First-principles data

Q: What does r2SCAN+D3(BJ)-ATM give for Nb2SeS3 (Cm)?
A: The theoretical Eg is 0.00 eV.